First-principles data

Within r²SCAN-D4//ωB97X-D3(BJ), the gas-phase ion-pair formation e⁻ + BH2(NiPr2) → BH2⁻ + NiPr2⁺ (rearranged) + e⁻ (remark: not checked against measurements; a ground state's spin is unsure) is found to have a thermochemical reaction threshold ΔE(0 K) of 9.48 eV.
The (P<sub>Si</sub>–Y<sub>Zr</sub>) defect complex in zircon (ZrSiO<sub>4</sub>) (most stable geometry for each charge state) was studied in HSEsol (remark: the supercell may bias an open shell's anisotropy; not checked against measurements), where its strain derivative of the defect formation energy, dE_f/dε, for biaxial tension in the (001) plane, q = +1, E<sub>F</sub> at the VBM equals -174 meV/%, its rate of change of the formation energy with uniaxial-stress tensile strain along [100], q = +1, Fermi energy at the valence band edge, lowest value over orientations equals -88 meV/% and its strain coefficient of the formation energy (tension positive) for uniaxial loading along [100] with free lateral relaxation, most positive over orientations, charge +1, Fermi level at E<sub>V</sub> equals -77 meV/%.
A gain peak (mostly the antisymmetric C-H stretch of CH3 bonded to Si) in the infrared difference spectrum (after less before, reacting groups only, field normal to the surface, 20 cm-1 line width) of the step SiMe3(NMe2) → SiMe3* + NMe2* on bare InP(110) (A<sub>cell</sub> = 1.5 nm²) was studied in r²SCAN+rVV10 (remark: not checked against measurements; the product may have lower forms), where its infrared intensity per cell of a single line as high as the gain peak equals 10 km/mol.
Within r2SCAN, Rh on Ga's site in luzonite Ga3AlAs4 (space group P-43m) (an ordered alloy) (remark: the spin is unsure) is found to have an unpaired-spin count for q = +2 of 0.0, an unpaired-spin count for q = +1 of 1, an unpaired-spin count for q = -2 of 2, a Rh local moment for q = +1 (PAW sphere) of 0.40 Bohr magnetons and a Rh local moment for q = -2 (PAW sphere) of 1.02 Bohr magnetons.
An Os<sub>Ge</sub> center in rutile GeO<sub>2</sub> (space group P4<sub>2</sub>/mnm, tetragonal) (charge +1, spin 3/2, about D2h symmetry, nucleus: Ge with 6 O at 1.85 to 1.90 Å, 3.47 Å from the atom with the most spin, mean of 4 alike) was studied in r²SCAN on HSE06 geometries (remark: the ground state is unsure), where its nuclear quadrupole coupling constant C<sub>Q</sub> of ⁷³Ge equals 14.4 MHz and its net spin within the atom's Voronoi cell equals 0.003 electrons.
Hf diffusion by exchange with a vacancy in NiSi (space group Pnma, orthorhombic) (substitutional on the Ni site, paired with a Ni vacancy, b < a < c setting) was studied in r2SCAN, where its QTAIM charge of Hf in the ground-state configuration equals 1.54 e, its Hf magnetic moment in the lowest-energy configuration equals 0 Bohr magnetons, its defect-induced volume change upon relaxation, lowest-energy state equals 7.6 Å³, its d<sub>min</sub>(Hf-Ni) in the lowest-energy configuration equals 2.54 angstrom and its d<sub>min</sub>(Hf-Si) in the lowest-energy configuration equals 2.58 angstrom.
The (F<sub>O</sub>–Si<sub>In</sub>) defect complex in bixbyite In<sub>2</sub>O<sub>3</sub> (space group Ia-3, cubic) (charge +2, C1 symmetry, atom: the defect's F, with 3 In and 3 O as neighbours) was studied in r2SCAN, where its highest local vibrational mode (LVM) frequency with only this atom allowed to move equals 436 cm⁻¹, its Einstein wavenumber along the intermediate principal axis (all other atoms fixed) equals 279 cm⁻¹ and its lowest vibrational wavenumber from the single-atom partial Hessian (all other atoms frozen) equals 241 cm⁻¹.
Within r2SCAN, Si on Ga's site at the Ga core of the Frank partial of vacancy type in GaAs (space group F-43m) (Burgers vector 1/3⟨111⟩, line along ⟨110⟩, fault plane (111), lowest core structure found, one defect per 16.0 Å of line) (remark: this method missed its lab check in Si; includes the potential of a charged line, which depends on the cell) is found to have a dislocation binding energy of the defect with charge +1, positive if attractive of 0.54 eV.
The reaction OH* + phenol → OPh* + H2O (surface group's replacement) on hydroxyl-covered (0001) face of hexagonal La<sub>2</sub>O<sub>3</sub> with an areal density of 10.0 OH nm⁻² (lateral cell area of 1.20 nm²) was studied in r²SCAN+rVV10 (remark: the product isn't quite the equation's), where its zero-point energy correction to the reaction energy from the separated reactants to the separated products equals -0.08 eV.
Within r2SCAN, an isolated Ag atom dissolved in a-SiOC (9% C, no H) (charge state 0, averaged over cells) (remark: the glass is a bond-switching model) is found to have a Bader net charge q<sub>B</sub> of Ag at the top of the migration barrier of 0.31 e, a M<sub>tot</sub> at the migration TS of 1 Bohr magnetons, an Ag nearest-neighbor distance at the top of the migration barrier of 2.55 angstrom and a transition-state strain energy of the glass matrix for migration of 1.90 eV.
[Hf(C<sub>6</sub>H<sub>4</sub>O<sub>2</sub>)<sub>2</sub>(OH)(H<sub>2</sub>O)<sub>2</sub>]- (solvent: water) (pentagonal bipyramidal, singlet, ligand bound by 4 phenolic O; ligand, in any protonation state: catecholate) was studied in ωB97M-V/SMD//B3LYP-D4 with no outer waters, where its orbital energy of the HOMO equals -7.410 eV, its E(LUMO) (may correspond to a diffuse state) equals 0.727 eV, its continuum-model energy of solvation equals -324.9 kJ mol⁻¹ and its magnitude of the dipole moment with the center of mass as origin equals 12.61 D.
An In atom (neighbours O at 2.09, 2.12, 2.17, 2.24 and 2.25 Å; nearest metal Ga at 2.97 Å; 6.62 Å from the defect) at an O vacancy holding one H (charge 0; as H on metal; the missing O was bonded to 2 In and 2 Zn; nearest metals Zn at 1.9 Å, In at 2.3 Å, In at 2.3 Å, Zn at 2.5 Å and Zn at 3.1 Å) in a-In–Ga–Zn–O with cation ratio In:Ga:Zn = 3:1:1 was studied in LAK on r²SCAN geometries (remark: a learned potential made the glass; it may ionize in a larger cell; this form is never the stable one in HSE06), where its spin-up minus spin-down s-electron count in the atomic PAW sphere equals 0.003 electrons, its n<sub>p</sub>↑ − n<sub>p</sub>↓ within the atomic PAW sphere equals 0.001 electrons and its d-projected spin population within the atomic PAW sphere equals 0.000 electrons.